[PW91] hexagonal Zn₂HgS₃ (#186), substitutional Al impurity at the Hg site, 1 out of 6: ΔE_sub = -1.12 eV
[PET-OMat-S (machine-learned potential)] tetragonal ordered InTe₀.₅Se₀.₅ (#123), neutral Te-site vacancy, pure-element reservoirs, 32-atom supercell: defect formation energy = 1.02 eV
[PBEsol] tetragonal ordered Mg₀.₅Zn₀.₅O (#115): cell length a = 3.250 angstrom, c lattice constant = 4.485 angstrom
[PET-OMat-S+D3(BJ) (machine-learned potential)] trigonal antimony trisulfide (#164), 2D sheet, 1L nanosheet: cleaving energy = 0.29 J/m^2
[PBEsol] W (Pm-3n), (001) surface, 8.2 Å film: average DOS within approximately ±0.2 eV of the Fermi level = 0.819 states/eV per atom
[PBEsol] tetragonal Zr₃GeO₈ (#121), substitutional Lu impurity at the Zr site (4-fold site), 1 out of 6: ΔE_sub = 2.43 eV
[PBEsol] monoclinic In₃YO₆ (#6): cell volume per atom = 12.5 Å^3/atom
[r2SCAN] TiW3 (C2/m), (100) surface, 4.5 Å film: surface energy = 3.18 J/m^2